Calculated properties

| compound | symmetry | case | functional | remark | result |
|---|---|---|---|---|---|
| HfSe3 | P2_1/m | - | optB86b-vdW | - | energy of formation -1.03 eV/atom |
| Ga3OCl5 | P-1 | (011) slab | r²SCAN+rVV10 | - | surface energy 0.15 J/m2 |
| SrN2 | I4/mmm | - | r²SCAN+rVV10 | - | net moment 0.00 μB/atom |
| ScMo(BO3)2 | R-3 | - | r²SCAN+U | - | lowest optical vibration at Γ 209 cm⁻¹ |
| V7SbO20 | P1 | - | hybrid DFT (HSE06) | - | calculated band gap 2.84 eV |
| NiCo2(AsO4)2 | P2_1/c | - | hybrid DFT (HSE06) | - | free path beyond which half of the heat is carried at 300 K by the Boltzmann equation in HSE06 23.4 nm; share of the heat-carrying phonons' scattering that is by four-phonon collisions at 300 K by the Boltzmann equation in HSE06 7.0 % |
| Ca3GaO | Pm-3m | - | DFT (r2SCAN) | - | calculated band gap 0.00 eV |
| CsAuSi2Br6 | Pa-3 | (100) slab | DFT (r2SCAN) | - | ionization energy 6.38 eV |
| CdAl2SnSb4 | I-4 | - | r²SCAN+rVV10 | - | energy of formation -0.14 eV/atom |
| Ca2Mo2C3 | C2/m | spin-orbit: if heavy | DFT (r2SCAN) | - | logarithmic mean energy of the phonons that couple in r2SCAN, with any correction for spin-orbit coupling 30.7 meV; London penetration depth without defects in r2SCAN, with any correction for spin-orbit coupling 73 nm; coherence length without defects in r2SCAN, with any correction for spin-orbit coupling 486 nm; product of λ and the phonons' mean square energy in r2SCAN, with any correction for spin-orbit coupling 818 meV² |
| Cu4ZnAl | Amm2 | - | DFT (r2SCAN) | - | energy of formation -0.15 eV/atom |
| Li2TiS3 | P-1 | - | DFT (r2SCAN) | without LO-TO splitting | top optical phonon 390 cm-1 |
| Pd3B | Pnma | - | DFT (r2SCAN) | - | shear modulus 56 GPa; Young's modulus 154 GPa |
| RbSn2B7N7(PF6)F4 | Pc | - | hybrid DFT (HSE06) | - | energy of formation -1.98 eV/atom |
| TiGeTe | P4/nmm | - | optB86b-vdW | - | volume 19.8 Å³/atom |
| ZrNbO3N | P2_1/c | gap: G0W0, wavelength: 589, thickness: 500 | r²SCAN with independent particles and G0W0's gap, at long wavelengths | - | long-wave refractive index by independent particles 2.53; long-wave birefringence by independent particles 0.144 |
| SiTe2 | Fdd2 | temperature: 300 | derived from AMSET without the carriers' screening of phonons (r²SCAN's bands fitted to HSE06's, with spin-orbit coupling), and from the phonons' Boltzmann equation (r²SCAN) | - | peak figure of merit with electrons at 900 K for the lattice scaled from 300 K 2.41 |
| MoSiSe2S2 | P3m1 | - | hybrid DFT (HSE06) | - | calculated least direct gap 1.53 eV |
| In2W3O12 | Pbcn | - | DFT (r2SCAN) | without LO-TO splitting | top optical phonon 1031 cm-1 |
| Ge2As3P | Cm | temperature: 900, bands: hse06, carriers: holes, doping: 19 | phonons at Γ and the response to a field (r²SCAN+rVV10) | - | static permittivity, as AMSET was given it 13.0; polar phonon's effective energy 26 meV |
| Zr6CN5 | P-31m | - | DFT (r2SCAN) | - | bulk modulus 252 GPa |
| CsMgF3 | Pm-3m | - | DFT (r2SCAN) | - | net moment 0.00 μB/atom |
| BaSrSi | F-43m | - | r²SCAN+rVV10 | - | density 3.54 g/cm³; energy above competing phases 69 meV/atom; cohesive energy 3.42 eV/atom |
| LiMgScWN4 | Pc | - | DFT (r2SCAN) | without LO-TO splitting | top optical phonon 884 cm-1 |